formula & symmetry & case & theory & remark & result \\
\hline
ScFeCo$_{2}$C & P4/mmm, tetragonal & - & HISS & - & DOS near E$_{F}$ (about ±0.4 eV) 0.152 states/eV per atom; spin polarization near the Fermi level -8.32 %; largest local spin magnetic moment μ$_{spin}$ 2.565 μB \\
HfWRuC & P-6m2 & neutral C vacancy, 32-atom cell & DFT-r2SCAN & - & DOS near E$_{F}$ (about ±0.4 eV) 0.568 states/eV per atom \\
In$_{3}$As$_{2}$Sb & P-3m1, trigonal & $\mathrm{Sb_{As}}^{0}$, 24-atom cell & DFT-HSE06 & - & DOS near E$_{F}$ (about ±0.4 eV) 0.419 states/eV per atom \\
Ba$_{3}$FeTa$_{2}$O$_{9}$ & P-3m1, trigonal & - & DFT-r2SCAN & doubtful: the run may have ended in a false, metastable or unconverged electronic or spin state & DOS near E$_{F}$ (about ±0.4 eV) 0.172 states/eV per atom; spin polarization near the Fermi level -99.94 % \\
NbIr & Pmma, orthorhombic & - & DFT-PBEsol & - & DOS near E$_{F}$ (about ±0.4 eV) 0.848 states/eV per atom \\
CoNiGe4 & Fmmm & neutral Ge interstitial, 24-atom cell & SOGGA & - & DOS near E$_{F}$ (about ±0.4 eV) 0.435 states/eV per atom \\
Hf$_{2}$Nb$_{3}$C$_{5}$ & C2/m, monoclinic & $\mathrm{Mo_{Nb}}$ (site 1 of 2), 1 in 9 & r²SCAN+SOC & - & DOS near E$_{F}$ (about ±0.4 eV) 0.271 states/eV per atom \\
NiHfAs2 & Pnma & - & DFT-HSE06 & - & DOS near E$_{F}$ (about ±0.4 eV) 0.344 states/eV per atom \\